DFT results

Calculations on Ni₃Sb (I4/mmm) with r²SCAN yield an elastic Debye temperature θ_D of 346.5 K.

With HSE, we obtain for SrIn (P6₃/mmc) an elastic Debye temperature θ_D of 174.2 K.

Calculations on LiCoF₄ (Cmmm) with CHGNet 0.3.0 (machine-learned potential) (remark: not the ground state) yield an elastic Debye temperature θ_D of 311.5 K.

With r²SCAN, we obtain for Ag2MgZrSeS3 (Pm) an elastic Debye temperature θ_D of 244.1 K.

With GGA-PBEsol, we obtain for YTiCu₆ (Pmm2) an elastic Debye temperature θ_D of 313.9 K.

With r²SCAN, we obtain for AuBiTe (C2/c) an elastic Debye temperature θ_D of 143.8 K.

Calculations on MoPdPt (Cmmm) with r²SCAN yield an elastic Debye temperature θ_D of 365.8 K.

With GGA-PBEsol, we obtain for LaHfP2 (R-3m) an elastic Debye temperature θ_D of 355.2 K.

With optB88-vdW, we obtain for MnCo₂In (Fm-3m) an elastic Debye temperature θ_D of 368.4 K.

With GGA-PBEsol, we obtain for CdFeIr₂ (Fm-3m) an elastic Debye temperature θ_D of 276.7 K.

Calculations on RhRu5 (Cmmm) with GGA-PBEsol yield an elastic Debye temperature θ_D of 571.1 K.

With PET-OMAD-S (machine-learned potential), we obtain for InGa₃N₂As₂ (Cmm2) an elastic Debye temperature θ_D of 340.6 K.

Calculations on CaCd (Pnma) with HISS yield an elastic Debye temperature θ_D of 202.3 K.

With GGA-PBEsol, we obtain for RuSb₄ (C222₁) an elastic Debye temperature θ_D of 286.1 K.

Calculations on LiCd2AlSe4 (I-4) with HSE yield an elastic Debye temperature θ_D of 225.4 K.

Calculations on YAg₅ (C2/m) (constrained to the ScAg₅ lattice) with GGA-PBEsol yield an elastic Debye temperature θ_D of 236.1 K.